CCSD(T)//ωB97X-D3(BJ) predicts that dissociative ionization of gaseous AsO(OH)₂ by electron impact to give AsO(OH) + OH⁺ + 2 e⁻ (remark: not checked against measurements) has a thermochemical threshold at 0 K of 14.43 eV. RPBE + defect scattering theory predicts that interstitial Cl in Al3Sc (space group Pm-3m) (remark: not checked against measurements; a host atom left its site as it relaxed) has a residual resistivity per atomic percent in the dilute limit of 23.6 μΩ cm per at.%. DFT (PBEsol) gives perovskite SrTiO3 with 1 Zr for Ti in 4 formula units ((001) film at 0% biaxial strain, space group P1, pseudocubic axes a ≤ b) (remark: not checked against measurements; for one orientation of the dopants; the cell is polar, so this may be a frozen ferroelectric's response; omits the quantum motion that keeps real SrTiO3 non-polar; includes local shifts around the defects) an ionic polarisation (point-charge model, formal valences) of 16.6 μC/cm2. optB88-vdW//PBE0-D3(BJ) gives the gas-phase reaction Al(iPr-amd)(CH3)2 → Al(iPr-amd) + C2H6 (iPr-amd: N,N'-diisopropylacetamidinate) (remark: not checked against measurements) an enthalpy of reaction at 298 K of 180.7 kJ/mol. DFT (r2SCAN) predicts that Zr-doped InGaZnO₄ (R3m, 6.25% of In sites, 7.7×10²⁰ cm⁻³) (crystalline, separate Ga and Zn layers, periodic dopants (q = 0), undoped r2SCAN cell, w/o SOC) (remark: not checked against measurements) has a VBM energy of the doped crystal relative to the pristine VBM, after alignment at the host cores of -0.002 eV, a spectral weight retained by the valence band edge of 98 %, an atom-projected weight of Zr at the valence band edge EV of 0.0 %, a conduction-band shift ΔEc relative to the undoped crystal, aligned at the host cores of 0.037 eV, a CBM spectral weight of 98 % and a proportion of the CBM wavefunction residing on Zr of 0.4 %. PBEsol + Boltzmann transport with a constant mean free path predicts that ZrGa₂ (space group Cmmm) (r²SCAN meta-GGA geometry, axes labelled b, c, a from longest to shortest) (remark: the same calculation in r2SCAN missed its lab check; a component's sign depends on the scattering that is assumed) has an ordinary RH at 295 K (H ∥ a, low-field limit, negative if electron-like) of 1.47 ×10⁻¹⁰ m³/C, an ordinary low-field Hall coefficient RH for B ∥ b at 295 K (negative for electrons) of 6.93 ×10⁻¹⁰ m³/C, an ordinary Hall resistivity per unit field ρH/B at 295 K for weak B along c (negative for electron-like conduction) of 3.44 ×10⁻¹⁰ m³/C and a 295 K ordinary Hall coeff. (low field, avg. over directions, − for electrons, + for holes) of 3.95 ×10⁻¹⁰ m³/C. rev-vdW-DF2 predicts that the reaction Si3H8* + I* → SiH3SiH2SiH2* + HI* on Si-terminated NbSi2(10-12) (remark: not checked against measurements) has a surface reaction energy ΔE, each adsorbate in its own cell of 0.98 eV. ωB97M-V//ωB97X-D3(BJ) gives the gas-phase dissociation BH2(OtBu)⁺ → BH2 + OtBu⁺ (rearranged) (remark: not checked against measurements) an energy change on dissociation at 0 K of 2.15 eV. hybrid DFT (HSE06) predicts that m-ZrO₂ (space group P21/c) with substitutional Al at 12.5% and Ti at 6.25% of cation sites plus charge-compensating vacancies at 3.12% of O sites (zero stress, one Zr₂₆Al₄Ti₂O₆₂ special quasirandom structure (SQS)) (remark: not checked against measurements) has a calculated electronic band gap (counting any defect levels) of 4.81 eV. ωB97M-V//ωB97X-D3(BJ) gives the gas-phase dissociation SiH2⁻ → SiH + H⁻ (remark: not checked against measurements) an energy change on dissociation at 0 K of 3.49 eV. r2SCAN+rVV10 gives CH₄ adsorbate on a clean NiAl(110) substrate (adsorbed as the whole molecule, 1.08 per square nanometre) a net charge of the adsorbed species by Bader partitioning of -0.02 e and a ΔWF on adsorption of -0.08 eV. DFT (r2SCAN) gives a free-standing (0001) nanofilm (thickness 0.64 nm) of Ru (elemental ruthenium) (space group P6₃/mmc) (3 atomic layers thick, top surface covered by an ordered hydrogen overlayer at 7.9 atoms nm⁻², T = 300 K, current ∥ [112̄0]) (remark: not checked against measurements) a ballistic-limit G/W (chemical potential shift Δμ = -0.2 eV) of 10.6 G₀/nm, a ballistic-limit G/W (chemical potential shift Δμ = -0.1 eV) of 11.2 G₀/nm, a ballistic-limit G/W (chemical potential shift Δμ = +0.1 eV) of 12.0 G₀/nm and a ballistic-limit G/W (chemical potential shift Δμ = +0.2 eV) of 12.4 G₀/nm. rev-vdW-DF2//r2SCAN+rVV10 predicts that the etch step SF4(g) → F (on 1 Si) + SF3 (on 1 Si) (SF4 breaking its S-F bond) on pristine Si(100) in the p(2×2) asymmetric-dimer structure (1.18 nm² surface cell) (remark: not checked against measurements) has a reactant adsorption energy (negative if bound) of -0.68 eV and a product energy relative to the separated reactants of -3.86 eV. r2SCAN+rVV10 predicts that Pt adatom on free-standing 1H-MoS₂ monolayer with a MoS_3 vacancy cut from the upper face, one Mo removed with three of its S neighbours (deposited from above, final relaxed position) (remark: this method missed its lab check) has an atom height above the monolayer mid-plane of 1.43 Å. B2GP-PLYP-D3(BJ)//ωB97X-D3(BJ) predicts that the gas-phase dissociative ionization e⁻ + AlMeBr → AlMe⁺ + Br + 2 e⁻ (remark: not checked against measurements) has a thermochemical threshold at 0 K of 10.64 eV. RPBE-D3//r2SCAN+rVV10 gives the NH₂/β-Ga₂O₃(010) adsorption system, bare surface (adsorbed as the whole molecule, 0.73 per square nanometre) (remark: not checked against measurements; the gap nearly closes, so it's sensitive to the cell and method; the surface is metastable, as it has a lower form) a ΔE_ads (negative means binding) of -2.91 eV. DD-r2SCAN gives silicon-site silver (Ag_Si) in 4H-carborundum (hexagonal Si site, spin moment 3 μB in charge state 0 and 2 μB in charge state -1) (remark: the spin is unsure; such values missed their lab check) a FWHM at 0 K of the luminescence from electron capture by a centre of charge 0 of 0.34 eV and an emission FWHM at 0 K for hole capture in charge state -1 of 0.33 eV. RPBE//rev-vdW-DF2 gives the reaction cyclo[CH(O)CHCH2CH2CHCH]* + O* → cyclo[CH(O)CHCH2CHCHCH]* + OH* on Rh(211) (remark: not checked against measurements) a surface reaction energy ΔE, each adsorbate in its own cell of -0.55 eV. a collision-limit estimate on r2SCAN-D4//PBE0-D3(BJ) gives the gas-phase reaction TiH(NMe2)3 → TiH(NMe2)2 + NMe2 (remark: not checked against measurements) a log10 k∞ (s⁻¹), upper bound, 200 °C of -16.8, a log10 k∞ (s⁻¹), upper bound, 300 °C of -10.4 and a log10 k∞ (s⁻¹), upper bound, 400 °C of -5.9. transition-state theory on r2SCAN+rVV10 predicts that the reaction Ru(C5H5)* + H2 → RuH* + CpH on hydroxylated monoclinic ZrO2(-111), with 4.5 bridging OH per nm², carrying the product of O-H* + RuCp2 → O-Ru(C5H5)* + CpH (1.33 nm² cell, gas at 10 Pa) (remark: not checked against measurements; a lower path may exist; the precursor's own reaction is doubtful; the product can fall back, so it assumes a further step that takes 1 s; with estimated vibrations) has a log10(net TOF / s⁻¹) at 150 °C, without competing reactions of -22.8, a log10(net TOF / s⁻¹) at 250 °C, without competing reactions of -17.9, a log10(net TOF / s⁻¹) at 350 °C, without competing reactions of -14.7 and a log10(net TOF / s⁻¹) at 450 °C, without competing reactions of -13.7. B2GP-PLYP-D3(BJ)//ωB97X-D3(BJ) gives dissociative electron attachment to gas-phase GaCl₂(OSiH₃) producing GaCl₂⁻ and SiH₃O (remark: not checked against measurements) a thermochemical threshold at 0 K of 1.48 eV. DFT (r2SCAN) predicts that monoclinic (P21/c) HfO₂ with Al on 6.25% of cation sites and F on 3.12% of anion sites (zero stress, one Hf₃₀Al₂O₆₂F₂ special quasirandom structure (SQS)) has an average clamped static dielectric constant of 17.7, a lowest principal clamped static permittivity ε^S of 14.6, an intermediate principal component of the static permittivity tensor (clamped) of 18.6 and an ε_max^S (static, largest principal value) of 19.9. a collision-limit estimate on PBE0-D3(BJ) predicts that the gas-phase reaction GeCl3(NEt2) → GeCl3 + NEt2 (remark: not checked against measurements) has a log10 k∞ (s⁻¹), upper bound, 200 °C of -11.1, a log10 k∞ (s⁻¹), upper bound, 300 °C of -5.7 and a log10 k∞ (s⁻¹), upper bound, 400 °C of -2.0. hybrid DFT (HSE06) predicts that a Si atom (bonded to 4 O at 1.59 to 1.66 Å; 0.1 Å into the amorphous HfO2 from the SiO2/HfO2 interface nearest the channel's upper face) in a stack of La-doped HfO₂/SiO₂/Si(001) (remark: one small model of the interface) has a q_IAO(Si) in the ground state of 1.73 e. B3LYP-D4/C-PCM gives the aqueous oxidation of the Si-Si bond of Si(OSiH3)3-SiH3 (a cluster model of silicon under its native oxide) by HO2⁻ (3 more waters included explicitly, 1 mol dm⁻³ etchant, oxidation proceeds stepwise) (remark: this method missed its lab check; rough, as its top isn't a saddle) a free energy difference at 25 °C between the two points that fix the ωB97M-V barrier (upper minus lower) of 35.3 kJ/mol. RPBE on r2SCAN+rVV10 geometries predicts that single W atom on free-standing monolayer 1H-MoTe₂ with one Te of the top layer substituted by O (remark: the same calculation in r2SCAN+rVV10 missed its lab check; the top is a crossing of two electronic states) has a ΔETS for atom permeation, referenced to the gas-phase atom of -0.33 eV and a transition-state energy for passing through the sheet, relative to an adatom on the pristine sheet of 0.74 eV. B2GP-PLYP-D3(BJ)//ωB97X-D3(BJ) gives the gas-phase dissociative ionization e⁻ + GaH2(OH) → GaH(OH) + H⁺ + 2 e⁻ (remark: not checked against measurements) a thermochemical threshold at 0 K of 16.86 eV. r2SCAN ΔSCF on r2SCAN+rVV10 geometries predicts that a C atom (in C2H6In; bonded to 3 H and In; one of 2 alike) of reacted InMe3 (split into C2H6In (on O) and CH3 (on Si)) on non-crystalline SiO₂ carrying 4.1 Si-CH₃ terminations per nm² of surface (surface concentration Γ = 0.69 nm⁻²) (remark: not checked against measurements; one small patch, and a learned potential made the glass; other products may be lower) has a ΔEB(C 1s) relative to gas-phase TMIn (C bound to 3 H and In) of -0.13 eV, an initial-state part of the C 1s shift (relative to C bonded to 3 H and In in gaseous InMe3) of 0.77 eV and a final-state (screening) part of the C 1s shift (relative to C bonded to 3 H and In in gaseous InMe3) of -0.90 eV. DFT (PBEsol) gives interstitial B in MgO (space group Fm-3m) (in the lowest form on its migration path) (remark: the supercell may bias an open shell's anisotropy; not checked against measurements) a minimum eigenvalue of the elastic dipole tensor P(q = -1), electron chemical potential at the VBM (positive for a defect that expands the host) of 24.2 eV, an intermediate principal double-force moment of the defect (elastic dipole, positive = expansive), charge -1, Fermi level at the top of the valence band of 24.2 eV and a maximum eigenvalue of the elastic dipole tensor Pij for q = -1 and EF = E_VBM (positive = expansive) of 24.8 eV. rev-vdW-DF2 gives the reaction SiN(CH3)2* → N(CH3)2* + Si* on Si-terminated hexagonal MoSi2(10-11) (remark: not checked against measurements) a surface reaction energy ΔE, each adsorbate in its own cell of 0.02 eV. r2SCAN-D4//ωB97X-D3(BJ) predicts that the gas-phase dissociative ionization e⁻ + InMe3(PMe3) → InMe2(PMe3) + CH3⁺ + 2 e⁻ (remark: not checked against measurements) has a thermochemical threshold at 0 K of 12.65 eV. r2SCAN+rVV10 gives one H2 molecule in porous organosilicate glass (SiCOH) with two methyl groups to three Si (modelled as Si27C18O45H54) (at one cell's bottleneck, centred 2.77 Å from the nearest atom of the undisturbed glass, closest contact H to H 2.72 Å) (remark: the glass is a bond-switching model; the top is approximate, as no saddle converged) a hop length d over the migration barrier of 3.5 Å, a Δr_max of the glass atoms (initial to final state of the jump) of 0.2 Å, a single-jump Ea from the less stable side (coarser settings) of 0.01 eV and a ΔE‡ for that one hop from the deeper to the shallower site (coarser settings) of 0.02 eV.